crystal  space group  system  lab value  method  remark  average electron effective mass [m_0]
CaO$_6$PbSn$_2$  No. 123  -  -  DFT (PBEsol)  -  0.24
C$_6$H$_8$N$_8$O$_8$  No. 12  P = 6 GPa  -  HSE06+D3  -  1.19
Zn3InAlS6  R3  -  -  DFT (r2SCAN)  -  0.26
In3Ga2AlP6  Pm  -  -  PBEsol+D3  -  0.10
Br$_2$ISi  No. 12  -  -  TASK  doubtful  4.47
C$_{13}$H$_6$F$_3$I$_2$N  No. 19  P = 6 GPa  -  DFT (LDA)  -  2.80
GeLiRhZr  No. 216  -  -  hybrid DFT (HSE06)  doubtful  1.00
Ag$_2$F$_5$OP  No. 44  with the lattice vectors of Ag$_2$AsOF$_5$  -  DFT (r2SCAN)  -  0.59
LiZnCl3  Cmc21  -  -  vdW-DF-C09  -  0.47
C$_6$H$_6$BIO$_2$  No. 2  P = 1.5 GPa  -  rVV10  -  1.68
Ac$_2$HfN$_2$S$_2$  No. 139  +3% [001] uniaxial strain  -  hybrid DFT (HSE06)  -  0.40
Al2GeSe  I-42d  -  -  DFT (r2SCAN)  -  0.34
Cl$_4$CsIn$_2$Tl  No. 10  with the lattice vectors of RbTlIn$_2$Cl$_4$  -  DFT (PBEsol)  doubtful  0.40
C$_5$H$_{13}$Cl$_3$N$_2$Zn  No. 4  P = 2 GPa  -  r2SCAN+D3(BJ)  -  1.26
Ba2Li4Sn2SeS5Te2  Cm  -  -  DFT (PBEsol)  -  0.47
wurtzite MgSe  No. 186  -  -  GLLB-SC  -  0.24
Ca$_3$NP$_2$Sc  No. 71  -  -  DFT (PBEsol)  doubtful: the gap is so narrow that the bands may be inverted  0.20
Ag$_4$CaMgS$_8$Si$_2$  No. 38  -  -  DFT (r2SCAN)  -  0.28
BiCuSSi  No. 160  -  -  DFT (r2SCAN)  -  0.20
C$_{10}$H$_{24}$Cu$_2$N$_4$O$_8$  No. 2  P = 0.5 GPa  -  rVV10  not the ground state; doubtful: two programs disagree under rVV10  4.93
Ag$_2$S  No. 63  -  Ag2S (P21/c): electron mass 0.2 m_e (300 K)  OFR2  -  0.29
KIrS2  R-3m  -  -  DFT (r2SCAN)  -  0.42
montroydite (HgO)  -  -  -  rev-vdW-DF2  -  1.10
Be$_2$Cd$_3$SSe$_4$  No. 119  biaxial ε$_∥$ = -1.5%, (001) plane  -  DFT (PBEsol)  -  0.12